With r2SCAN, we obtain for the (114) surface of Hg2In4Sn3 (I4/mmm, tetragonal) a γ_surf of 0.33 J/m^2.
Calculations on the (0001) surface of Co6Ni9Ga (R-3m) with r2SCAN yield a γ_surf of 2.01 J/m^2.
With r2SCAN, we obtain for the (10-11) surface of CoRu3Sb9Te3 (R3, rhombohedral) (non-spin-polarized) (remark: may be polar) a γ_surf of 0.95 J/m^2.
Calculations on the (11-23) surface of NbTeI (R3m, rhombohedral) with r²SCAN+rVV10 (remark: may be polar) yield a γ_surf of 0.43 J/m^2.
With r2SCAN, we obtain for the (10-14) surface of Ba6PtHf5O18 (R-3m) a γ_surf of 1.06 J/m^2.
Calculations on the (112) surface of YTaIr2Sb2 (I-42d, tetragonal) with r2SCAN (remark: may be polar) yield a γ_surf of 1.66 J/m^2.
Calculations on the (11-1) surface of HgIn6Te4 (P-1, triclinic) with r²SCAN+rVV10 yield a γ_surf of 0.38 J/m^2.
Calculations on the (0001) surface of MgPdSn (R-3m, rhombohedral) (same facet, different termination) with r2SCAN yield a γ_surf of 0.95 J/m^2.
With r²SCAN+D4, we obtain for the (100) surface of germanium selenide (Cmc2_1, orthorhombic) a γ_surf of 0.19 J/m^2.
With r²SCAN+rVV10, we obtain for the (011) surface of Zn6Ga2Sb4Te5 (P2_1, monoclinic) (remark: may be polar) a γ_surf of 0.52 J/m^2.
With r2SCAN, we obtain for the (211) surface of MgPd2Sn (Fm-3m, cubic) a γ_surf of 1.15 J/m^2.
With r²SCAN+rVV10, we obtain for the (111) surface of CaPb4Se5 (P4/nmm, tetragonal) a γ_surf of 0.41 J/m^2.